Calculated properties

* perovskite-type SrTiO3 in which neodymium replaces 6 of the strontium atoms and aluminum replaces 6 of the titanium atoms in 8 formula units, one quasi-random cell, stress-free, space group Amm2: DFT (PBEsol) (remark: not checked against measurements) ω_min of the optical phonons at Γ (40-atom cell, nonanalytic term excluded) 21 cm⁻¹, frequency of the hardest optical Γ mode in the 40-atom cell with no LO-TO correction 803 cm⁻¹
* perovskite-type BaTiO3 in which calcium replaces 2 of the barium atoms and hafnium replaces 2 of the titanium atoms in 8 formula units, one special quasirandom structure, stress-free, monoclinic Cm: DFT (PBEsol) (remark: not checked against measurements; its symmetry isn't settled) ω_min of the optical phonons at Γ (40-atom cell, nonanalytic term excluded) 23 cm⁻¹, frequency of the hardest optical Γ mode in the 40-atom cell with no LO-TO correction 837 cm⁻¹
* perovskite-type BaTiO3 co-doped on the Ti sublattice with 1 Mg and 1 W per 8 formula units, space group Cm, lowest-energy configuration sampled, fully relaxed at zero pressure: DFT (PBEsol) (remark: not checked against measurements) ω_min of the optical phonons at Γ (40-atom cell, nonanalytic term excluded) 84 cm⁻¹, frequency of the hardest optical Γ mode in the 40-atom cell with no LO-TO correction 823 cm⁻¹
* perovskite BaTiO3:K with 2 K on Ba sites and 1 O vacancy in a 8-formula-unit supercell, space group Cm, lowest-energy configuration sampled, fully relaxed at zero pressure: DFT (PBEsol) (remark: not checked against measurements) ω_min of the optical phonons at Γ (39-atom cell, nonanalytic term excluded) 94 cm⁻¹, frequency of the hardest optical Γ mode in the 39-atom cell with no LO-TO correction 850 cm⁻¹
* perovskite SrTiO3 with 3 Nd for Sr and 3 Al for Ti in 8 formula units, one quasi-random cell, stress-free, space group P1: DFT (PBEsol) (remark: not checked against measurements) ω_min of the optical phonons at Γ (40-atom cell, nonanalytic term excluded) 52 cm⁻¹, frequency of the hardest optical Γ mode in the 40-atom cell with no LO-TO correction 805 cm⁻¹
* Sr4Hf3O10 in the Ruddlesden-Popper structure, epitaxial (001) film, -2% in-plane biaxial strain, P21/c symmetry: DFT (PBEsol) (remark: not checked against measurements; the Ruddlesden-Popper cell can't hold tilts that may lower it) ω_min of the optical phonons at Γ (34-atom cell, nonanalytic term excluded) 37 cm⁻¹, frequency of the hardest optical Γ mode in the 34-atom cell with no LO-TO correction 833 cm⁻¹